Computed values

With DFT (r2SCAN), we obtain for Mo2Si in I4/mcm a rigidity modulus of 129 GPa and a modulus of elasticity of 333 GPa.

Calculations on Cr8PaTiSn7As7O48 in C2 with r²SCAN+U yield a rigidity modulus of 114 GPa and a modulus of elasticity of 291 GPa.

Calculations on CsZr₃CoP₂S₂ in #11 with DFT (r2SCAN) yield a rigidity modulus of 46 GPa and a modulus of elasticity of 118 GPa.

Calculations on Zr₂CuZn₂Al in #12 with DFT (r2SCAN) yield a rigidity modulus of 77 GPa and a modulus of elasticity of 190 GPa.

Calculations on La₂CuO₄ in #64 with DFT (r2SCAN) yield a rigidity modulus of 65 GPa and a modulus of elasticity of 168 GPa. Measurements on La2CuO4 (Cmce) find a shear modulus of 62.92 GPa (ceramic, corrected to zero porosity) and a Young's modulus of 152 GPa (ceramic, corrected to zero porosity).

With r²SCAN+rVV10, we obtain for Sr₃SiO₅ in #130 a rigidity modulus of 55 GPa and a modulus of elasticity of 131 GPa.

Calculations on SrY₂Sc₇As₂S₈ in #12 with DFT (r2SCAN) yield a rigidity modulus of 57 GPa and a modulus of elasticity of 141 GPa.

With r²SCAN+U+rVV10, we obtain for WTeO6 in Pn-3 a rigidity modulus of 114 GPa and a modulus of elasticity of 251 GPa.

Calculations on LaThNiCuSi₂ in #156 with DFT (r2SCAN) yield a rigidity modulus of 47 GPa and a modulus of elasticity of 123 GPa.

Calculations on ZrSi₂N₄ in #164 with DFT (r2SCAN) yield a rigidity modulus of 82 GPa and a modulus of elasticity of 193 GPa.

With DFT-PBEsol, we obtain for Ba₂La₃AsSe₂S₂ in #139 a rigidity modulus of 34 GPa and a modulus of elasticity of 85 GPa.

With r²SCAN+rVV10, we obtain for MoB₂S₄ in #156 a rigidity modulus of 43 GPa and a modulus of elasticity of 104 GPa.

Calculations on Ni₂PtSe₄ in #166 with DFT (r2SCAN) yield a rigidity modulus of 20 GPa and a modulus of elasticity of 53 GPa.

With DFT (r2SCAN), we obtain for Zn₂Hf₅N₄ in #194 a rigidity modulus of 125 GPa and a modulus of elasticity of 306 GPa.

Calculations on CeThZr₄N₈ in #38 with DFT (r2SCAN) yield a rigidity modulus of 113 GPa and a modulus of elasticity of 288 GPa.

With DFT-PBEsol, we obtain for Pb₃Ti₄O₁₂ in #148 a rigidity modulus of 32 GPa and a modulus of elasticity of 77 GPa.

Calculations on Ba₂Sr₃CaMg₂Si₄O₁₆ in #156 with r²SCAN+rVV10 yield a rigidity modulus of 70 GPa and a modulus of elasticity of 176 GPa.

With r²SCAN+rVV10, we obtain for K₃Ni₅ZnAs₆ in #44 a rigidity modulus of 23 GPa and a modulus of elasticity of 58 GPa.

With r²SCAN+rVV10, we obtain for IrCuAl₂ in #225 a rigidity modulus of 58.9 GPa and a modulus of elasticity of 160 GPa.

Calculations on CaCu5-type SrCu₅ with DFT (r2SCAN) yield a rigidity modulus of 35 GPa and a modulus of elasticity of 93 GPa.

With DFT-PBEsol, we obtain for Zr₁₁Ge₅O₃₂ in #81 a rigidity modulus of 69 GPa and a modulus of elasticity of 187 GPa.

With DFT (r2SCAN), we obtain for RbNa₂ in #194 a rigidity modulus of 3 GPa and a modulus of elasticity of 7 GPa.

Calculations on SrTa₄Ru₅ in #123 with DFT (r2SCAN) yield a rigidity modulus of 65 GPa and a modulus of elasticity of 173 GPa.

Calculations on LaAl(CN₂)₃ in #161 with DFT (r2SCAN) yield a rigidity modulus of 23 GPa and a modulus of elasticity of 61 GPa.

Calculations on AgCuO₂ in #12 with DFT (r2SCAN) yield a rigidity modulus of 18 GPa and a modulus of elasticity of 49 GPa.

With r²SCAN+rVV10, we obtain for D03 TaW₃ a rigidity modulus of 129 GPa and a modulus of elasticity of 339 GPa.

Calculations on MgGa₃As₃Te in #160 with r²SCAN+rVV10 yield a rigidity modulus of 32 GPa and a modulus of elasticity of 81 GPa.

With r²SCAN+rVV10, we obtain for Ba₄Sr₁₂LaAsS₁₆ in #2 a rigidity modulus of 33 GPa and a modulus of elasticity of 83 GPa.

With r²SCAN+rVV10, we obtain for Ta₁₂SnSe₃ in #99 a rigidity modulus of 67 GPa and a modulus of elasticity of 167 GPa.

With r²SCAN+rVV10, we obtain for TlIn₄Al₅F₃₀ in #2 a rigidity modulus of 38 GPa and a modulus of elasticity of 88 GPa.

Calculations on LiInHfS₄ in #91 with r²SCAN+rVV10 yield a rigidity modulus of 25 GPa and a modulus of elasticity of 65 GPa.

Calculations on Mn₂FeGa₂Al in #25 with DFT (r2SCAN) yield a rigidity modulus of 74 GPa and a modulus of elasticity of 183 GPa.